hydroxylated β-Ga2O3(010), with 5.8 terminal OH and 5.8 bridging OH per nm², reaction O-H* + Zr(NMe2)4 → O-Zr(NMe2)3* + HNMe2 (first ligand exchange), 1.37 nm² cell; HSE06-D3(BJ)//r2SCAN+rVV10 (remark: r2SCAN+rVV10 missed its lab check on barriers; a barrierless path may exist; other bonds change too); activation barrier (from the start of the path) 0.15 eV; transition-state energy (relative to the separated reactants) -1.65 eV; reverse barrier (from the adsorbed products) 0.92 eV; overall barrier (largest rise from any state to a later one, desorption included) 0.86 eV
adsorbate-free Ru (0001) facet, N atom (in C2H6NSi; bonded to 2 C and Si) of reacted SiH3(NMe2) (split into C2H6NSi (on Ru) and 3 × H (on Ru)), coverage = 0.99/nm2; PBEsol ΔSCF on r2SCAN+rVV10 geometries (remark: not checked against measurements; other products may be lower); core-level N 1s binding-energy shift (relative to N bonded to 2 C and Si in gaseous SiH3(NMe2), after adding the adsorbate-free surface's work function) -0.81 eV
gas-phase dissociative electron attachment e⁻ + TaF4(OiPr) → TaF3(OiPr)⁻ + F; PBE0-D3(BJ)//ωB97X-D3(BJ) (remark: not checked against measurements); thermochemical threshold energy at 0 K 4.69 eV
N vacancy in a TiN(111)/monoclinic HfO2(001)/TiN(111) stack, 6-fold Ti-coordinated site in the electrode, 3.5 Å from interface 1, 6.3×10¹³ cm⁻²; r²SCAN (remark: one site in one model; only its sign was checked against measurements); shift of the electron barrier (positive if the effective work function rises) 0.01 eV
non-crystalline SiO2 with 4.1 surface OH groups per square nanometer, reaction O-H* + Hf(MeCp)2Me(OMe) → O-Hf(MeCp)2(OMe)* + CH4 (Hf(MeCp)2Me(OMe) = methoxo(methyl)bis(methylcyclopentadienyl)hafnium), lateral cell area: 1.45 nm²; optB88-vdW//r2SCAN+rVV10 (remark: not checked against measurements; one patch of a glass that a learned potential made; the gaseous product is hardly bound there; the reference surface relaxed to a lower form; the slab has a lower form); reaction energy (from the separated reactants to the adsorbed products) -3.01 eV
wurtzite GaN (P63mc), Hf on Ga's site next to a vacancy of Ga, in the lowest form on its migration path; r²SCAN (remark: a rival form or path lies close; not checked against measurements); lowest principal value of the elastic dipole (positive if it expands the crystal) (charge -2, Fermi level at the valence band top) 4.1 eV; middle principal value of the elastic dipole (positive if it expands the crystal) (charge -2, Fermi level at the valence band top) 11.5 eV; highest principal value of the elastic dipole (positive if it expands the crystal) (charge -2, Fermi level at the valence band top) 12.8 eV
Si(110), with one H on each top Si atom, SiH3Cl adsorbed, 1.25 nm² cell; optB88-vdW//r2SCAN+rVV10 (remark: not checked against measurements); molecular adsorption energy (negative if bound) -0.29 eV
amorphous Al2O3 with 7.2 OH per nm², reaction PH2(tBu) → C4H10P* + H* (by P-H scission, with the H going to the surface's O; PH2(tBu) = (tert-butyl)phosphine), 1.11 nm² cell; r2SCAN+rVV10 (remark: one patch of a glass that a learned potential made; the slab has a lower form); length of the new H-O bond in the product 0.98 Å; length of the new P-Al bond in the product 2.37 Å
amorphous InGaZnO4 with a low mass density of 5.24 g cm⁻³, Ga atom (neighbours O at 1.83, 1.85 and 1.90 Å; H at 1.60 Å; nearest metal Zn at 3.13 Å; 1.6 Å from the defect) at an O vacancy holding one H (charge +1; as H on metal; the missing O was bonded to 2 In, 1 Ga and 1 Zn; nearest metals Ga at 1.8 Å, Zn at 2.0 Å, In at 2.5 Å, In at 3.1 Å and In at 3.7 Å); r²SCAN (remark: such values missed their lab check; a learned potential made the glass); quadrupole coupling C_Q of ⁷¹Ga -19.1 MHz; field-gradient asymmetry η 0.80
isolated slab with 4 metal-atom layers built from bulk P42/nmc ZrO2 in the (101) orientation, indexing cell: 3.6 × 3.6 × 5.2 Å, adsorbates: none; r2SCAN on r2SCAN+rVV10 geometries (remark: not checked against measurements); surface energy (mean of both faces) 1.24 J/m²; energy relative to the bulk monoclinic (P21/c) phase 518.1 meV per cation; energy of the crystal that it was cut from relative to the bulk monoclinic (P21/c) phase 79.8 meV per cation; magnitude of the difference between its faces' vacuum levels 0.00 eV
gaseous [AlMe2Cl]2, name: chlorodimethylaluminium dimer; binary-encounter-Bethe (BEB) theory on Hartree-Fock orbitals with an ωB97M-V threshold (remark: not checked against measurements); peak total electron-impact ionization cross section 22.9 Å²; electron energy at the peak of the ionization cross section 70 eV
monoclinic HfO2 (P21/c), Br on O's site, on the O site with 3 Hf neighbours at a mean 2.08 Å, net spin 0 μB at charge +5 and 1 μB at charge +4; DD-r2SCAN (remark: it has rearranged away from the named sites; a lower electronic state was found; one charge is never the lowest (negative U); an unsure charge correction; such values missed their lab check); emission width at 0 K (electron capture at charge +5) 0.73 eV
2H-AlN, N-site C adjacent to Al-site B, charge state -1; r²SCAN; Bader charge of Al (mean over 2 atoms 3.2 Å from the defect's centre) 2.39 e; Bader charge of N (mean over 4 atoms 3.3 Å from the defect's centre) -2.41 e; Bader charge of Al (mean over 2 atoms 3.5 Å from the defect's centre) 2.40 e
rutile TiO2 with 1 Al for Ti and 1 Ta for Ti in 8 formula units, lowest arrangement found, (001) film at -2% biaxial strain, space group Cm, the ideal rutile cell's axes a ≤ b; PBEsol on r2SCAN+rVV10 geometries (remark: not checked against measurements); mean Born effective charge of Ti along a 6.21 e; mean Born effective charge of Ti along b 6.21 e; mean Born effective charge of Ti along c 6.91 e; mean Born effective charge of Al along a 3.63 e; mean Born effective charge of Al along b 3.63 e; mean Born effective charge of Al along c 4.18 e
NbAs (I41md), free-standing 1.77 nm thick (001) film, non-symmetric slab, 12 layers of atoms, niobium-terminated upper face decorated with ordered oxygen adatoms (8.3 nm⁻²), at 300 K, current parallel to the less resistive <100> axis in the film plane; RPBE on rescaled r2SCAN geometries (remark: not checked against measurements); ballistic conductance per width (Fermi level shifted by -0.2 eV) 6.98 G₀/nm; ballistic conductance per width (Fermi level shifted by -0.1 eV) 6.43 G₀/nm; ballistic conductance per width (Fermi level shifted by +0.1 eV) 4.95 G₀/nm; ballistic conductance per width (Fermi level shifted by +0.2 eV) 5.24 G₀/nm
*CH3F → *CH3 + *F on the Al/Co-terminated CoAl(110) facet; harmonic transition-state theory on rev-vdW-DF2 (remark: this method missed its lab check on barriers); log10 of the forward rate constant in s⁻¹ (200 °C) 5.0; log10 of the forward rate constant in s⁻¹ (300 °C) 6.5; log10 of the forward rate constant in s⁻¹ (400 °C) 7.5; log10 of the backward rate constant in s⁻¹ (300 °C, per site at unit coverages) -6.6; log10 of the reaction probability per collision from the gas (300 °C) -6.1
gaseous CoCp(CO)(N2), name: carbonyl(cyclopentadienyl)(dinitrogen)cobalt; ωB97M-V//ωB97X-D3(BJ) (remark: the double hybrid and the other functionals disagree; a ground state's spin is unsure); vertical ionization energy 6.85 eV
a-Ga-Zn-O (Ga:Zn = 1:5) containing an Cl_i defect, site optimized at q = -1 to chloride, Cl bound to Zn neighbors at 2.37 Å, 2.41 Å and 2.81 Å, εF at the CBM, Cl chemical potential from ½Cl2; HSE (remark: a learned potential made the glass; not checked against measurements; one site in one model); formation energy (charge -1) -1.21 eV
BrF2 + F channel of gas-phase BrF3 dissociation; B2GP-PLYP-D3(BJ)//ωB97X-D3(BJ) (remark: not checked against measurements); bond dissociation energy at 0 K 2.24 eV
gas-phase electron-impact dissociative ionization RuI + e⁻ → I⁺ + Ru + 2e⁻; r2SCAN-D4//ωB97X-D3(BJ) (remark: not checked against measurements; includes a large, rough spin-orbit shift; an atom's spin-orbit lowering may be too small); thermochemical threshold energy at 0 K 13.04 eV
bare TiN(100), MoO2Cl2 adsorbed on a full inhibitor layer of butylphosphonic acid (bound by BuPO3H2 → PC4H10O3* + ½ H2; 5.6 per nm²), 1.78 nm² cell; transition-state theory on r2SCAN+rVV10 (remark: not checked against measurements; with estimated vibrations); log10 of the rate constant of molecular desorption in s⁻¹ (250 °C) 12.8
alpha-PdBi2 (C2/m), r2SCAN structure, axes b < c < a; PBEsol + Boltzmann transport with a constant mean free path (remark: not checked against measurements); transverse orbital magnetoresistance Δρ/ρ (averaged over three axes, with field times mean free path at 100 T nm) 3.5 %; transverse orbital magnetoresistance Δρ/ρ (averaged over three axes, with field times mean free path at 1000 T nm) 69 %; longitudinal orbital magnetoresistance Δρ/ρ (averaged over three axes, with field times mean free path at 100 T nm) 1.8 %; longitudinal orbital magnetoresistance Δρ/ρ (averaged over three axes, with field times mean free path at 1000 T nm) 33 %
Si3N4 (amorphous, surface NH2: 4.3 nm⁻², surface NH: 4.3 nm⁻²), etch step (*N)2(*NH)SiF + HF(g) + H2O(g) → (*N)(*NH)SiF2 + *NH + H2O(g) (HF breaking the Si-N back bond (to *N), with H2O as the proton's relay), Si site, starting coordination 1 F (1.61 Å) + 3 N (1.70, 1.78, 1.82 Å), rupture of the 1.78 Å bond, lateral cell area 1.16 nm²; r2SCAN+rVV10 (remark: not checked against measurements; one patch of a glass that a learned potential made; one site of one small amorphous model; the surface is metastable, as it has a lower form); co-adsorption energy of both molecules before reaction (negative if bound) -1.42 eV; reaction energy (from the separated reactants to the separated products, at the best site found) -2.26 eV
AlH3(NMe3) adsorbed on bare C54-TiSi2(001), molecular adsorption, coverage 0.64 nm⁻²; r2SCAN+rVV10 (remark: the thin slab distorts; the surface is metastable, as it has a lower form); net Bader charge on the adsorbate 0.05 e; work function change on adsorption -0.57 eV
interfacial Si dangling bond with two Si and one Ge neighbours at SiO2 on Si0.75Ge0.25(110) coherently strained to Si, in the Si0.75Ge0.25, 0.9 Å away from interface 2; r²SCAN (remark: one site in one model; the same calculation in HSE06 failed its lab check on Si and SiC); effective correlation energy U (charge 0) 0.89 eV
thermal ABC-type ALD of Mo3Si (A = MoO2Cl2, B = SiHCl3, C = H2) on Si-terminated Mo3Si(110), doses: 10 Pa for 2 s then 100 Pa for 10 s then 100 Pa for 10 s, with 5 s purges; a mean-field microkinetic model on rev-vdW-DF2 (worse than guessing on published processes) (remark: this model missed its lab check; some by-products' volatility is assumed; saturation is unsure, as dense layers rebuild the surface; self-limited growth, with solid SiO2 favoured); net Mo growth per cycle (200 °C) 0.25 atoms/nm²; net Si growth per cycle (200 °C) 0.086 atoms/nm²
clean NiAl(110) surface, C atom (in CH3Zn; bonded to 3 H and Zn) of reacted ZnMe2 (split into CH3Zn (on Al and Ni) and CH3 (on Al and Ni)), coverage = 1.08/nm2; r2SCAN ΔSCF on r2SCAN+rVV10 geometries (remark: not checked against measurements; other products may be lower); initial-state part of the C 1s shift (relative to C bonded to 3 H and Zn in gaseous ZnMe2, after adding the adsorbate-free surface's work function) 0.49 eV
orthorhombic Pca2_1 ZrO2 doped with Ge on 3.12% of the cation sites, with uncompensated vacancies on 1.56% of the O sites, zero stress, single Zr31GeO63 SQS, single domain, axis 1 ∥ long axis, axis 3 ∥ P (fluorite reference); r2SCAN+rVV10 (remark: not checked against measurements); elastic constant C11 354 GPa; elastic constant C22 357 GPa; elastic constant C33 348 GPa; elastic constant C23 113 GPa; elastic constant C13 98 GPa; elastic constant C12 132 GPa
CrB-type HfNi, a < c < b; PBEsol + Boltzmann transport with electron-phonon scattering (remark: the same calculation in r2SCAN missed its lab check; the phonons aren't converged); phonon-limited resistivity at 295 K (along a) 24.6 μΩ cm; phonon-limited resistivity at 295 K (along b) 27.5 μΩ cm; phonon-limited resistivity at 295 K (along c) 29.5 μΩ cm; phonon-limited resistivity at 295 K (from the conductivity's mean over directions) 27.0 μΩ cm; electron mean free path at 295 K, as ρλ over the phonon-limited resistivity 5.03 nm
polar orthorhombic (Pca21) ZrO2 with Zn on 3.12% of the cation sites and compensating vacancies on 1.56% of the O sites, (111) epitaxial film, +2% biaxial strain, alloy modeled by one Zr31ZnO63 SQS; r2SCAN+rVV10; density 5.834 g/cm³; effective polar phonon frequency 278 cm-1
(001)-oriented SrRuO3/P4mm-PbTiO3/SrRuO3 heterostructure with SrO-terminated electrodes under short-circuit boundary conditions, 17 cation planes thick, ending in TiO2, at -2% biaxial strain, cubic perovskite SrRuO3 strained to fit the film, abrupt single-domain model, at the interface that the polarization points toward; r2SCAN+rVV10 (remark: not checked against measurements); areal density of contacts from the film's Ti to the electrode's O 6.9 per nm²; shortest length of contacts from the film's Ti to the electrode's O 1.81 Å; mean length of contacts from the film's Ti to the electrode's O 1.81 Å; areal density of contacts from the film's O to the electrode's Sr 27.7 per nm²; shortest length of contacts from the film's O to the electrode's Sr 3.01 Å; mean length of contacts from the film's O to the electrode's Sr 3.01 Å
non-crystalline In–Ga–Zn oxide with [In]:[Ga]:[Zn] = 5:1:3, Zn atom (bonded to 4 O; 3.95 Å from the defect) at an O vacancy holding two H (charge +2; as one H on metal and a hydroxyl; the missing O was bonded to 3 In and 1 Ga; nearest metals Ga at 1.8 Å, In at 2.3 Å, In at 2.3 Å, In at 2.3 Å and In at 3.5 Å); HSE06 on r2SCAN geometries (remark: such values missed their lab check; a learned potential made the glass); quadrupole coupling C_Q of ⁶⁷Zn 23.2 MHz